r2SCAN on HSE06 geometries gives an O_i center in hexagonal GaN (charge -1, spin 1/2, about Cs symmetry, nucleus: N with 4 Ga at 1.83 to 2.27 Å and 1 O at 2.10 Å, with the most spin) (remark: this charge is never the stable one) a ¹⁴N NQCC of 3.01 MHz and a spin density integrated over the atom's Voronoi cell of 0.598 electrons. r2SCAN on HSE06 geometries gives a Ge_Si center in sinoite (Si2N2O) (charge -1, spin 1/2, about C1 symmetry, nucleus: N with 2 Si at 1.70 Å and 1 Ge at 1.93 Å, 1.93 Å from the atom with the most spin) (remark: this charge is never the stable one) a ¹⁴N NQCC of -2.36 MHz and a spin density integrated over the atom's Voronoi cell of 0.020 electrons. r2SCAN on HSE06 geometries gives a C_N center in wurtzite AlN (P6_3mc) (charge +1, spin 1, about C1 symmetry, nucleus: N with 4 Al at 1.85 to 1.92 Å, 3.14 Å from the atom with the most spin, mean of 2 alike) a ¹⁴N NQCC of 0.38 MHz and a spin density integrated over the atom's Voronoi cell of 0.056 electrons. r2SCAN on HSE06 geometries predicts that B_Si-B_Si in beta-Si3N4 (charge -1, spin 1/2, about Cs symmetry, nucleus: N with 3 Si at 1.72 to 1.73 Å, 2.83 Å from the atom with the most spin, mean of 2 alike) has a ¹⁴N NQCC of -1.77 MHz and a spin density integrated over the atom's Voronoi cell of 0.058 electrons. r2SCAN on HSE06 geometries predicts that a Vac_B center in cubic BN (F-43m) (charge -1, spin 1, about Cs symmetry, nucleus: N with 3 B at 1.49 to 1.51 Å, 2.76 Å from the atom with the most spin) has a ¹⁴N NQCC of -0.92 MHz and a spin density integrated over the atom's Voronoi cell of 0.312 electrons.